TlPbI₃ in Cmcm, No. 63
functional: DFT-PBE
longest distance from I to its first shell of neighbours: 3.492 Å